Computed values

| Compound | Case | Method | Remark | Harmonic frequency ω [cm-1] |
|---|---|---|---|---|
| α-cristobalite SiO2(101) with 4.9 single silanols per nm² | band of the Hf-Cl stretch of Cl bonded to Hf (mixed with the skeletal bend at Ge bonded to four O; the lower in wavenumber of 2 such; one mode per cell) at the reacting site after the step Ge-O-H* + HfCl4 → Ge-O-HfCl3* + HCl (earlier: GeCl4 binds at O-H and loses Cl as HCl, then H2O replaces the grafted group's Cl with OH, releasing HCl (three times)), 1.6 nm² cell | GGA-PBEsol | such values missed their lab check in r2SCAN+rVV10; the product may have lower forms; less sure, as it couples to atoms that were held | 308 |